Formula	Symmetry	Case	Method	Remark	Result
α-cristobalite SiO2(101) surface with 4.9 single silanols/nm²	-	etch step (*O)2ZrF2 + H2O(g) → (*O)ZrF2(OH)···*OH (H2O adding across the Zr-O back bond; once the site has reacted with 1 HF; Zr in place of the reacting Si atom; the site also has a dative bond to *OH), supercell cross-section 1.63 nm²	HSE06-D3(BJ)//r2SCAN+rVV10	r2SCAN+rVV10 missed its lab check on barriers	activation barrier (from the adsorbed state) 0.79 eV; transition-state energy (relative to the separated reactants) -0.08 eV; reverse barrier 0.06 eV
oxidative addition reaction RhCl3 + NH3 → RhH(NH2)Cl3 in the gas phase	-	-	ωB97M-V on a saddle from the learned potential OrbMol-v2	not checked against measurements; DFT didn't confirm this saddle; a ground state's spin is unsure	transition-state electronic energy relative to the separated reactants (singlet path) 128.0 kJ/mol
gas-phase dissociative ionization e⁻ + n-C3F7I → n-C3F7 + I⁺ + 2 e⁻	-	parent molecule: heptafluoro-1-iodopropane	ωB97M-V//ωB97X-D3(BJ)	-	thermochemical threshold energy at 0 K 12.47 eV
pair of neutral He and Br atoms in vacuum	-	lowest state found, E(AB) − E(A) − E(B)	scalar-relativistic Hartree-Fock	not checked against measurements	interaction energy (1.3 Å apart) 6.619 eV; interaction energy (1.4 Å apart) 4.823 eV; interaction energy (1.5 Å apart) 3.517 eV; interaction energy (1.6 Å apart) 2.562 eV; interaction energy (1.8 Å apart) 1.349 eV; interaction energy (2 Å apart) 0.700 eV
CH3C(ads) on NiSi(111), mixed Ni–Si termination	-	cell cross-section 1.16 nm^2	rev-vdW-DF2	not checked against measurements	mean formation energy per adsorbate (0.9 per nm², against CH4(g) and H2(g)) 1.54 eV; mean formation energy per adsorbate (3.5 per nm², against CH4(g) and H2(g)) 1.68 eV; mean formation energy per adsorbate (5.2 per nm², against CH4(g) and H2(g)) 1.71 eV
structurally distorted (100)-oriented cubic TaN with a bare surface	-	surface Ta atom (bonded to 5 N, and to Cl of the adsorbate; 0.6 Å below the adsorbate-free surface's top heavy atom; one of 2 alike) beside reacted SiH2Cl2 (split into ClH2Si (on Ta) and Cl (on Ta)), adsorbate coverage of 0.65 per nm²	r2SCAN on r2SCAN+rVV10 geometries	the thin slab distorts; the surface is metastable, as it has a lower form; other products may be lower	Bader charge of Ta (ground state) 1.85 e; Bader charge of Ta (with the core hole, counting its charge) 1.35 e; range of the initial-state Ta 4f7/2 shifts over the like atoms (highest less lowest) 0.25 eV
gas-phase reaction IrF2 → IrF + F	-	-	PBE0-D3(BJ)	not checked against measurements; spin-orbit coupling is treated only roughly	bond dissociation enthalpy at 298 K 486.2 kJ/mol; reaction entropy at 298 K and 1 bar 130 J/(mol K)
N2 O1 Si2	Cmc2_1	carbon-hydrogen pair (C_N–H_i), charge -1, spin 1/2, about C1 symmetry, nucleus: H with 1 C at 1.76 Å and 1 Si at 1.80 Å, part of the defect and with the most spin	r2SCAN on HSE06 geometries	this charge is never the stable one	isotropic ¹H hyperfine coupling a 588 MHz; axial ¹H hyperfine coupling b (A∥ = a + 2b) 12.9 MHz; net spin on the atom (in its Voronoi cell) 0.353 electrons
a-HfO2 with an OH site density of 6.7 sites/nm²	-	full inhibitor layer of ethanol (bound by EtOH + OH* → C2H5O* + H2O), 5.9 molecules per nm² in a 1.19 nm² surface cell	optB88-vdW//r2SCAN+rVV10	r2SCAN+rVV10 missed its lab check on layers' densities and losses; one patch of a glass that a learned potential made	mean reaction energy per molecule -0.18 eV; reaction energy of putting back the most weakly held molecule -0.02 eV
amorphous indium gallium zinc oxide with an atomic ratio of In:Ga:Zn = 1:3:2	-	H atom (of a hydroxyl; nearest O at 0.991 and 1.69 Å; its O has Ga at 1.90 Å (which has 4 O), Ga at 1.96 Å (4 O)) at interstitial H (charge -1; as a hydroxyl; nearest metals Ga at 2.4 Å, Ga at 2.5 Å, Ga at 2.5 Å, Ga at 2.7 Å and In at 3.3 Å)	r2SCAN	such values missed their lab check, which had only other elements; a learned potential made the glass; it may ionize in a larger cell; metals trap two of the electrons, and in HSE06 such forms are almost never as stable as charge +1	quadrupole coupling C_Q of ²H 0.212 MHz; field-gradient asymmetry η 0.10
adsorbed CCHCHC on Ir(211)	-	-	rev-vdW-DF2	this method missed its lab check	formation energy (against CH4(g) and H2(g)) 3.72 eV
missing O atom with 2 F atoms added, near the boundary of amorphous HfO2 on amorphous InGa3Zn2O8	-	in the amorphous InGa3Zn2O8, 0.7 Å away from interface 1	r2SCAN	one site in one model; a nearby site is lower; a lower state of another sort isn't counted; a lower structure may be missing; not checked against measurements	binding energy (positive if bound) relative to 2 separate atoms of interstitial F 5.4 Å into the amorphous InGa3Zn2O8 (Fermi level at the VBM of amorphous InGa3Zn2O8) -1.10 eV; binding energy (positive if bound) relative to 2 separate atoms of interstitial F 5.4 Å into the amorphous InGa3Zn2O8 (Fermi level at mid-gap of amorphous InGa3Zn2O8) 1.77 eV; binding energy (positive if bound) relative to 2 separate atoms of interstitial F 5.4 Å into the amorphous InGa3Zn2O8 (Fermi level at the CBM of amorphous InGa3Zn2O8) 1.77 eV